Q: What does SevenNet-l3i5 (machine-learned potential) give for SnHgCl6 in R-3?
A: The volume is 26.5 Å³/atom.

Task: estimate the PET-OMat-S (machine-learned potential) result for MoAgNi2 in I4/mmm.
Answer: volume 13.5 Å³/atom